{"formula": "CsRbIn2Br4", "sg": "C2, No. 5", "xc": "HSE12s", "remark": "doubtful: it includes the strain energy of another functional's geometry", "formation energy referenced to the C2/c phases of CsInBr2 and RbInBr2 [meV atom⁻¹]": 2.751}